Simulation summary

low-density a-InGaZnO4 model with ρ = 5.53 g·cm⁻³, O atom (bonded to 1 In, 1 Ga and 2 Zn at 1.94 to 2.22 Å), defect-free, melt-quenched sample 1 by r2SCAN with semicore states (remark: such values missed their lab check; a learned potential made the glass) => quadrupole coupling C_Q of ¹⁷O -0.83 MHz